Calculated properties

A C atom (bonded to 3 H and C; one of 4 alike) of intact adsorbed Ti(OEt)4 on OH-terminated α-cristobalite SiO$_2$(101) bearing 4.9 single Si–OH groups per square nanometer (0.61 nm⁻² coverage) was studied in r2SCAN ΔSCF on r2SCAN+rVV10 geometries (remark: not checked against measurements), where its core-level C 1s binding-energy shift (relative to C bonded to 3 H and C in gaseous Ti(OEt)4) equals -0.36 eV and its initial-state part of the C 1s shift (relative to C bonded to 3 H and C in gaseous Ti(OEt)4) equals 0.23 eV.

A C atom (bonded to 3 H and Al; one of 2 alike) of intact adsorbed AlMe3 on pristine surface of amorphous Al$_2$O$_3$ (0.90 nm⁻² coverage) was studied in r2SCAN ΔSCF on r2SCAN+rVV10 geometries (remark: not checked against measurements; one small patch, and a learned potential made the glass; at best metastable, as a reacted form is lower), where its ΔE$_B$(C 1s) relative to gaseous Me3Al (reference C bound to 3 H and Al) equals -0.49 eV, its C 1s BE shift (initial-state only, vs. C bound to 3 H and Al in Me3Al gas) equals 0.18 eV and its screening contribution to the C 1s CLS relative to gas-phase trimethylaluminum (C bonded to 3 H and Al) equals -0.67 eV.

A C atom (in C11H19O2; bonded to O and 2 C; one of 2 alike) of reacted 2,2,6,6-tetramethyl-3,5-heptanedione (enol) (split into C11H19O2 (on Hf) and H (on O)) on surface-hydroxylated m-HfO$_2$(-111) (2.3 OH_t and 2.3 OH_br per nm²) (0.57 nm⁻² coverage) was studied in r2SCAN ΔSCF on r2SCAN+rVV10 geometries (remark: not checked against measurements; other products may be lower), where its core-level C 1s binding-energy shift (relative to C bonded to O and 2 C in gaseous Hthd, a mean over 2 such atoms) equals -0.35 eV, its initial-state part of the C 1s shift (relative to C bonded to O and 2 C in gaseous Hthd, a mean over 2 such atoms) equals 0.88 eV and its final-state (screening) part of the C 1s shift (relative to C bonded to O and 2 C in gaseous Hthd, a mean over 2 such atoms) equals -1.23 eV.